Computed values

When the reaction Ru(EtCp)2 → C14H17Ru* + H* (by C-H scission; Ru(EtCp)2 = bis(ethylcyclopentadienyl)ruthenium) at a full inhibitor layer of benzotriazole (bound by benzotriazole → C6H5N3*; 1.9 per nm²) on bare Ru(0001) (1.57 nm² cell) is calculated with r2SCAN+rVV10, the Bader charge on the reacting Ru atom in the transition state is 0.09 e, the Bader charge on the reacting C atom in the transition state is -0.26 e and the Bader charge on the reacting H atom in the transition state is 0.00 e.